Simulation summary

crystal; symmetry; theory; permittivity at 633 nm (ε1); permittivity at 633 nm (ε2)
LaPd3Ga; Imma; DFT (r2SCAN); -1.4; 19